Simulation summary

## Hf7TaC6N2 (space group Cm), neutral Hf vacancy (site 7 of 7), 48-atom cell
r2SCAN+SOC results
density of states within about 0.4 eV of the Fermi energy: 0.160 states/eV per atom

## Ca2Pd3Zn (space group R-3m), neutral Pd-on-Zn antisite, 24-atom cell
hybrid DFT (HSE06) results
density of states within about 0.4 eV of the Fermi energy: 0.274 states/eV per atom

## Zr₃AlC₂ MAX phase, N substituting for C, 1 in 16
hybrid DFT (HSE06) results
density of states within about 0.4 eV of the Fermi energy: 0.215 states/eV per atom

## V₂CrRh₅ (space group Amm2)
DFT-PBEsol results
remark: not the ground state
density of states within about 0.4 eV of the Fermi energy: 0.944 states/eV per atom
spin polarization near the Fermi level: -4.23 %
shear modulus (VRH average): 132.4 GPa
Young's modulus E in the Hill approximation: 339.0 GPa
frequency of the highest optical mode at Γ in the computed cell: 273.1 cm⁻¹
enthalpy of mixing ΔH_mix from the Amm2 end members Cr₃Rh₅ and V₃Rh₅: -17.15 meV/atom

## Ta₃NbSn₈ (space group P422)
DFT-PBEsol results
density of states within about 0.4 eV of the Fermi energy: 0.576 states/eV per atom
frequency of the highest optical mode at Γ in the computed cell: 222.3 cm⁻¹
enthalpy of mixing ΔH_mix from the I4/mcm end members TaSn₂ and NbSn₂: -0.908 meV/atom

## Sr₃Pt₄Ga₇ (space group P1̄), neutral Ga vacancy (5-fold site), 28-atom cell
hybrid DFT (HSE06) results
density of states within about 0.4 eV of the Fermi energy: 0.348 states/eV per atom

## IrSn₂ (space group Fm3̄m)
hybrid DFT (HSE06) results
density of states within about 0.4 eV of the Fermi energy: 0.346 states/eV per atom

## Sc2Pd5Al (space group Pbam), W substituting for Sc, 1 in 8
hybrid DFT (HSE06) results
density of states within about 0.4 eV of the Fermi energy: 0.493 states/eV per atom

## Ti₂PdN (space group P6₃/mmc)
hybrid DFT (HSE06) results
density of states within about 0.4 eV of the Fermi energy: 0.568 states/eV per atom

## Ir₂PdSn₄ (space group R3̄m), Pb substituting for Sn (6-fold site), 1 in 16
optB88-vdW results
density of states within about 0.4 eV of the Fermi energy: 0.440 states/eV per atom

## Ba3Ga4Si2 (space group C2/m), neutral Si vacancy, 27-atom cell
DFT (r2SCAN) results
density of states within about 0.4 eV of the Fermi energy: 0.499 states/eV per atom

## ZnIr₂Sn₂ (space group P3̄m1)
r2SCAN-L results
density of states within about 0.4 eV of the Fermi energy: 0.403 states/eV per atom